{"compound": "SrRuIrGa2", "space_group": "I-4m2, no. 119", "system": "(100) facet, 10.6 Å thick film", "method": "r2SCAN+SOC", "vacuum work function [eV]": 3.90}
{"compound": "ordered PtSe1.2Te0.8", "space_group": "P-1, no. 2", "system": "Se-site Br (Br_Se) (site 2 of 3), 1 out of 12", "method": "hybrid DFT (HSE06)", "remark": "doubtful: it includes the strain energy of another functional's geometry", "ΔE_sub [eV]": 0.77}